Computed values

At the HSE06 level, La on the Ba site (La_Ba) in BaTi2F10 (space group C2/c, No. 15) (remark: further charges may be stable) shows a (+/0) thermodynamic transition level above the valence band edge of 5.17 eV and a (+/0) thermodynamic transition level below the conduction band edge of 1.03 eV.

At the HSE06 level, a P interstitial (P_i) in Sr2ZnP2 (space group Ibam, No. 72) shows a (+/-) thermodynamic transition level above the valence band edge of 0.72 eV and a (+/-) thermodynamic transition level below the conduction band edge of 0.68 eV.

According to HSE06, a Pt-on-Cu antisite (Pt_Cu) in BiCuPtS3 (space group P212121, No. 19) has a (2+/+) thermodynamic transition level above the valence band edge of 0.07 eV, a (2+/+) thermodynamic transition level below the conduction band edge of 1.21 eV, a (+/0) thermodynamic transition level above the valence band edge of 0.45 eV, a (+/0) thermodynamic transition level below the conduction band edge of 0.83 eV, a (0/-) thermodynamic transition level above the valence band edge of 0.73 eV and a (0/-) thermodynamic transition level below the conduction band edge of 0.54 eV.

At the HSE06 level, Al on Hf's site next to Lu on Hf's site in monoclinic HfO2 (space group P21/c) (remark: the host may rearrange around Al_Hf–Lu_Hf(0)) shows a (0/2-) thermodynamic transition level above the valence band edge of 1.28 eV and a (0/2-) thermodynamic transition level below the conduction band edge of 4.40 eV.